With TASK, we obtain for DB_N (Si–N–Si site) in the vicinity of the SiO$_{2}$-on-Si$_{3}$N$_{4}$ interface (6.0 Å deep in a-Si$_{3}$N$_{4}$, measured from interface 2) (remark: one site in one model; one charge is only metastable; the glass itself may hold the carrier; the same calculation in HSE06 missed its lab check) a (+1/0) charge transition level above the a-Si$_{3}$N$_{4}$ VBM of -0.73 eV.